First-principles data

Q: What does DFT (LDA) give for the (11-20) surface of InAl2P3 (space group P3m1) (4.0 Å film)?
A: The VBM depth below vacuum is 6.06 eV.

Task: estimate the DFT (PBEsol) result for a HfNF(100) slab (space group Pmn2₁, No. 31) (5.0 Å film).
Answer: VBM depth below vacuum 5.90 eV

Task: estimate the HSE03 result for an ordered Sc₀.₈In₀.₂N(110) slab (space group I4/mmm, No. 139) (9.1 Å film).
Answer: VBM depth below vacuum 4.21 eV

Q: What does DFT (PBEsol) give for the (100) surface of cubic GeTe (space group Fm-3m) (12.0 Å film) (remark: doubtful: the cells may differ in a second way, such as a distortion that only some of them made, so their differences needn't come from the stated change)?
A: The VBM depth below vacuum is 4.21 eV.

Q: What does DFT (PBE) give for a two-dimensional structure of ordered ZrNCl₀.₅Br₀.₅ (remark: doubtful)?
A: The VBM depth below vacuum is 6.66 eV.

Q: What does DFT (r2SCAN) give for a Ge₃Si₂C(010) slab (space group Cm, No. 8) (7.2 Å film)?
A: The VBM depth below vacuum is 4.98 eV.

Q: What does DFT (PBE) give for a thortveitite-type Cd₂V₂O₇(110) slab (5.4 Å film)?
A: The VBM depth below vacuum is 7.28 eV.

Task: estimate the PBE+D3(BJ) result for a two-dimensional structure of hafnium tin sulfide (HfSnS₄) (space group C2/m, No. 12) (3 layers).
Answer: VBM depth below vacuum 6.51 eV